compound	space group	case	theory	remark	result
InLiO	C2/m	at 8 GPa	r2SCAN	-	a 6.070 angstrom; cell length b 6.948 angstrom; lattice constant c 8.302 angstrom; crystallographic density D_x 5.229 g/cm^3; mean nearest-neighbor separation 1.936 angstrom; shortest bond length from In to its first coordination sphere 2.039 angstrom
sodium hafnium tungsten oxide (Na2HfWO6)	C2, No. 5	-	PET-OMat-S (machine-learned potential)	without LO-TO splitting	highest optical phonon frequency at Γ 749 1/cm